PET-OMAD-S (machine-learned potential) run on MoRh2Zn (P4/mmm) finished: VRH shear modulus G = 107.8 GPa, VRH Young's modulus = 277.6 GPa, elastic tensor component C11 = 377.8 GPa, elastic tensor component C12 = 121.0 GPa, elastic tensor component C13 = 170.8 GPa, elastic tensor component C33 = 285.8 GPa
DFT (PBEsol) run on RhCoCuAl3 (Amm2), (010) surface, 8.3 Å film finished: workfunction = 4.78 eV
HSEsol run on RuAl5 (I4/mcm, tetragonal) finished: N(E) within ~0.4 eV of EF = 0.360 states/eV per atom
HSE06 hybrid DFT run on Zr2NiS4 (Cm) finished: shortest interatomic distance d_min = 2.188 Å